{"compound": "Si4Sn3Ge", "space_group": "Pm", "method": "DFT (PBEsol)", "mean separation ⟨d⟩ between tin and its 4 closest neighbors [angstrom]": 2.601, "mean separation ⟨d⟩ between germanium and its 4 closest neighbors [angstrom]": 2.492}
{"compound": "SnSiO4", "space_group": "C2, No. 5", "method": "DFT (PBEsol)", "mean separation ⟨d⟩ between tin and its 4 closest neighbors [angstrom]": 1.952}
{"compound": "GeSnO4", "space_group": "C2, No. 5", "method": "DFT (PBEsol)", "mean separation ⟨d⟩ between tin and its 4 closest neighbors [angstrom]": 1.955}
{"compound": "Sn3GeSi8", "space_group": "Cm, No. 8", "method": "DFT (PBEsol)", "mean separation ⟨d⟩ between tin and its 4 closest neighbors [angstrom]": 2.560}
{"compound": "Zn2SnGeO6", "space_group": "Ima2", "method": "DFT (PBE)", "mean separation ⟨d⟩ between tin and its 4 closest neighbors [angstrom]": 1.960}
{"compound": "SnSi", "space_group": "Imm2, No. 44", "method": "r2SCAN meta-GGA", "mean separation ⟨d⟩ between tin and its 4 closest neighbors [angstrom]": 2.670}
{"compound": "Sn2GeN4", "space_group": "P21/m, No. 11", "method": "DFT (PBEsol)", "mean separation ⟨d⟩ between tin and its 4 closest neighbors [angstrom]": 2.027, "mean separation ⟨d⟩ between germanium and its 4 closest neighbors [angstrom]": 1.872}
{"compound": "SnGe3F8", "space_group": "C2, No. 5", "method": "DFT (PBEsol)", "mean separation ⟨d⟩ between tin and its 4 closest neighbors [angstrom]": 2.260, "mean separation ⟨d⟩ between germanium and its 4 closest neighbors [angstrom]": 2.065}
{"compound": "SnSiS2Se2", "space_group": "P1, No. 1", "method": "DFT (PBEsol)", "mean separation ⟨d⟩ between tin and its 4 closest neighbors [angstrom]": 2.496}
{"compound": "Mg2GeSnN4", "space_group": "Pc", "method": "DFT (PBE)", "mean separation ⟨d⟩ between tin and its 4 closest neighbors [angstrom]": 2.071}
{"compound": "Sn3GeSi2N8", "space_group": "Pm, No. 6", "method": "DFT (PBE)", "mean separation ⟨d⟩ between tin and its 4 closest neighbors [angstrom]": 2.033}
{"compound": "Mg2CdSnZn4O8", "space_group": "P1", "method": "DFT (PBEsol)", "mean separation ⟨d⟩ between tin and its 4 closest neighbors [angstrom]": 2.196}
{"compound": "Sn3SiS4Se4", "space_group": "P1", "method": "DFT (PBEsol)", "mean separation ⟨d⟩ between tin and its 4 closest neighbors [angstrom]": 2.496}
{"compound": "ZrSn2GeSi2N8", "space_group": "Pm, No. 6", "method": "DFT (PBE)", "mean separation ⟨d⟩ between tin and its 4 closest neighbors [angstrom]": 2.046, "mean separation ⟨d⟩ between zirconium and its 4 closest neighbors [angstrom]": 2.026}
{"compound": "SnSi2O6", "space_group": "C222, No. 21", "method": "DFT (PBEsol)", "mean separation ⟨d⟩ between tin and its 4 closest neighbors [angstrom]": 1.924}
{"compound": "Sn3Si", "space_group": "Fmm2", "method": "r2SCAN meta-GGA", "mean separation ⟨d⟩ between tin and its 4 closest neighbors [angstrom]": 2.764}
{"compound": "Mg2SnSiN4", "space_group": "P21", "method": "r2SCAN meta-GGA", "mean separation ⟨d⟩ between tin and its 4 closest neighbors [angstrom]": 2.055}